Calculated properties

With rev-vdW-DF2, we obtain for the reaction Ru(tmm)(CO)3* → Ru(tmm)(CO)2* + CO* on Ru(10-15) precovered with 8.9 O per nm² (1.69 nm² cell, tmm: trimethylenemethane) (remark: the layer has a lower arrangement that the search missed; the barrier may be far too high, as the path may not begin at the reactant's lowest pose; the layer rearranges into a higher form than its reference, and a lower one may exist; the search may have missed a lower arrangement of the layer) a Ru-C distance in the transition state (breaking bond) of 2.54 Å, a magnitude of the transition state's imaginary frequency (rigid slab) of 113 cm-1, a net Bader charge on the adsorbate in the transition state of -0.47 e and a zero-point correction to the forward barrier of -0.01 eV.